{"compound": "surface reaction CH₂CHCHCH(ads) + O(ads) → CHCHCHCH(ads) + OH(ads) on Ru(0001)", "method": "harmonic transition-state theory on rev-vdW-DF2", "remark": "this method missed its lab check on barriers", "log10 of the forward rate constant in site⁻¹ s⁻¹ at 200 °C and unit coverages": -2.2, "log10 of the forward rate constant in site⁻¹ s⁻¹ at 300 °C and unit coverages": 0.4, "log10 of the forward rate constant in site⁻¹ s⁻¹ at 400 °C and unit coverages": 2.3, "log10(k_rev/s⁻¹) at 300 °C, per site at unit coverages": 2.3}
{"compound": "the reaction AlClI2* → AlClI* + I* on Al/Ir-terminated IrAl(110)", "method": "harmonic transition-state theory on r2SCAN+rVV10//rev-vdW-DF2", "remark": "the same calculation in rev-vdW-DF2 missed its lab check on barriers", "log10 of the forward rate coefficient in s⁻¹ at 200 °C": 12.3, "log10 of the forward rate coefficient in s⁻¹ at 300 °C": 12.3, "log10 of the forward rate coefficient in s⁻¹ at 400 °C": 12.3, "log10(k_rev/s⁻¹) at 300 °C, per site at unit coverages": 11.6, "log10 of the reactive sticking coefficient at 300 °C": 0.0}
{"compound": "decomposition of surface-bound CO₂ to surface-bound CO and O on Mo(110) already carrying 6.2 O adatoms per nm²", "system": "1.12 nm² surface supercell", "method": "harmonic transition-state theory on rev-vdW-DF2", "remark": "this method missed its lab check on clean surfaces' barriers; the layer rearranges into a higher form than its reference, and a lower one may exist", "log10 of the forward rate coefficient in s⁻¹ at 200 °C": 10.8, "log10 of the forward rate coefficient in s⁻¹ at 300 °C": 11.3, "log10 of the forward rate coefficient in s⁻¹ at 400 °C": 11.6, "log10(k_rev/s⁻¹) at 300 °C, per site at unit coverages": -3.0}
{"compound": "the reaction CH3CH2I* → C2H5* + I* on Co(0001)", "method": "harmonic transition-state theory on r2SCAN+rVV10//rev-vdW-DF2", "remark": "the same calculation in rev-vdW-DF2 missed its lab check on barriers; the barrier may be too low, as DFT didn't follow the whole path", "log10 of the forward rate coefficient in s⁻¹ at 200 °C": 12.4, "log10 of the forward rate coefficient in s⁻¹ at 300 °C": 12.5, "log10 of the forward rate coefficient in s⁻¹ at 400 °C": 12.7, "log10(k_rev/s⁻¹) at 300 °C, per site at unit coverages": -1.4, "log10 of the reactive sticking coefficient at 300 °C": 0.0}